| Crystal | Symmetry | Case | Theory | a-axis lattice thermal conductivity [W m-1 K-1] | LTC along the b-axis [W m-1 K-1] | κ_ph ∥ c [W m-1 K-1] |
|---|---|---|---|---|---|---|
| rhombohedral ordered Cs2K0.5Li0.5GaF6 | R-3m | temperature: 300 K | r2SCAN | 0.83 | 0.83 | 0.75 |